{"compound": "the gas-phase dissociative electron attachment e⁻ + SbH2(NMe2) → SbH2 + NMe2⁻", "method": "ωB97M-V//ωB97X-D3(BJ)", "remark": "not checked against measurements", "thermochemical threshold energy at 0 K [eV]": 1.54}